DFT results

crystal; space group; case; method; remark; result
the reaction Ti(C2H4)I3* → TiI3* + C2H4* on Al-terminated Al3Ti(110); -; -; rev-vdW-DF2; "this method missed its lab check; the program warned about an electronic state"; reaction barrier measured from the adsorbed reactant 0.41 eV
amorphous Si2N2O with 1.7 NH2, 3.4 OH and 3.4 NH per nm²; -; etch step (*NH)2(*O)Si(OH) + HF(g) + NH3(g) → (*NH)2(*O)SiF + H2O(g) + NH3(g) (HF replacing OH, with NH3 as the proton's relay), at the Si that starts bonded to O at 1.62, O at 1.66, N at 1.70 and N at 1.73 Å, whose 1.62 Å bond breaks, 1.18 nm² cell; r2SCAN+rVV10; "its edge-sharing tetrahedra may be unusually reactive; one patch of a glass that a learned potential made; one site of one small amorphous model; the surface is metastable, as it has a lower form"; calculated E_LUMO − E_HOMO of the reacted thin slab (surface states counted, any gas product removed) 4.44 eV
bare monoclinic HfO2(-111); -; "band of the skeletal bend at N bonded to two C and two Hf (mixed with the rock of CH3 bonded to N; the higher in wavenumber of 2 such; one mode per cell) at the reacting site after the step SiMe3(NMe2) → SiMe3* + NMe2*, 1.3 nm² cell"; PBEsol; "such values missed their lab check in r2SCAN+rVV10; the product may have lower forms"; ω_harm 522 cm⁻¹
Si; -; interstitial Os atom (Os(i)), charge +1, spin 1/2, about D2d symmetry, nucleus: Si with 4 Si at 2.35 to 2.36 Å, 4.53 Å from the atom with the most spin, mean of 4 alike; DD-PBE0 on HSE06 geometries; sensitive to the k-mesh; Voronoi atomic spin population ρ 0.017 electrons
one oxygen atom introduced into the amorphous Ru72B28 structure; -; in one cell, at the most stable site, with nearby atoms Ru 1.98, Ru 1.98, Ru 2.01, Ru 2.02 Å away, without zero-point energy; r2SCAN; "not checked against measurements; a learned potential made the glass"; solution energy per atom at the most stable site relative to triplet O2 gas -0.66 eV
the aqueous cleavage of the Si-O bond of Si(OH)2(O⁻)-OSiH3 (a cluster model of SiO2 in an alkali) by HF with H3O⁺; -; 3 further explicit waters, etchant at 1 mol/L, its parts already together, associative path; B3LYP-D4/C-PCM; this method missed its lab check; ΔG(lower → upper point) at T = 25 °C using the barrier-determining pair from ωB97M-V 47.7 kJ/mol
gas-phase dissociation Cu(OMe) → Cu + OCH3; -; -; CCSD(T)//ωB97X-D3(BJ); not checked against measurements; D_0 2.66 eV
the gas-phase dissociative electron attachment e⁻ + Si3H8 → Si2H5⁻ + SiH3; -; -; r2SCAN-D4//ωB97X-D3(BJ); not checked against measurements; thermochemical threshold at 0 K 1.25 eV
bare Mo(110); -; "reaction Hacac → C5H7O2* + H* (by C-H scission; Hacac = acetylacetone (enol)), 1.12 nm² cell, gas at 10 Pa"; transition-state theory on r2SCAN+rVV10; this method missed its lab check on sticking probabilities; "Arrhenius activation energy at 250 °C, relative to the adsorbed state 0.12 eV; log10 of the attempt frequency for reaction from the adsorbed state in s⁻¹ at 250 °C 13.2; log10 of the forward rate constant from the adsorbed state (s⁻¹) at 250 °C 12.0; log10 of the reverse rate constant in s⁻¹ at 250 °C 5.3; log10 of the probability of reaction per gas-surface collision at 250 °C 0.0"
HfRuP; P-62m; -; RPBE; "not checked against measurements; the lattice has imaginary phonons at 295 K in one or more functionals"; "combined area of the spin-up and spin-down Fermi surfaces 18.9 Å⁻²; ⟨vF⟩ 2.85 ×10⁵ m/s; Fermi-level DOS per atom 0.779 states/(eV atom)"
gas-phase dissociative ionization e⁻ + SiH3(OMe) → SiH3⁺ + OCH3 + 2 e⁻; -; -; B2GP-PLYP-D3(BJ)//ωB97X-D3(BJ); not checked against measurements; thermochemical threshold at 0 K 12.71 eV
SiHMe3 adsorbed on bare Co(0001); -; coverage 1.19 per nm², intact; r2SCAN+rVV10; at best metastable, as a reacted form is lower in r2SCAN+rVV10; shortest adsorbate-surface H(ads)···Co(surf) contact (non-bonded) 2.49 Å
bare W(110); -; "reaction HfCp(OMe)3 → C8H13HfO3* + H* (by C-H scission; HfCp(OMe)3 = (cyclopentadienyl)trimethoxohafnium) at a full inhibitor layer of acetic acid (bound by AcOH → C2H3O2* + ½ H2; 7.4 per nm²), 1.48 nm² cell"; r2SCAN+rVV10; "not checked against measurements; the inhibitors move aside, over an unknown barrier"; "apparent activation energy relative to the separated reactants 2.34 eV; activation barrier from the adsorbed state 2.92 eV; shift of the transition-state energy by the inhibitor, inhibited less uninhibited surface, each at its best site 5.63 eV; ΔE_rxn (separated reactants → adsorbed products) 1.86 eV"
trigonal LiNbO3; -; Zn incorporated on the Nb sublattice (Zn(Nb)); G0W0@r2SCAN + r2SCAN relaxation energies; "the carriers may be the host's own; a charge may not be stable; the host's gap is unsure; the carriers probably lie mostly on the host's atoms; a doubtful quasiparticle; not converged with the cell's size; not checked against measurements"; charge-state transition level (2+/3+) referenced to the VBM 0.38 eV
boron-doped wurtzite Al0.67Sc0.33N (16.7% of cation sites); -; (0001) film at +1% biaxial strain, one quasi-random Al24Sc16B8N48 cell, lowest unconstrained path found for polarization reversal in 48 formula units; r2SCAN+rVV10; -; "VTS per cation 22.09 Å³; (c/a)_TS 1.485; calculated bandgap energy (at the transition state) 2.05 eV"
gaseous InBr3(CO)⁺; -; doublet, cation of: tribromo(carbonyl)indium; ωB97X-D3(BJ); -; "shortest central atom–ligand distance d(In–Br) 2.366 Å; largest In–Br separation between centre and ligand 2.506 Å; d(In–C) 2.464 Å; smallest ∠(Br–In–Br) 72 deg; largest Br–In–Br bond angle 138 deg; smallest angle subtended at indium by its bromine and carbon neighbours 98 deg"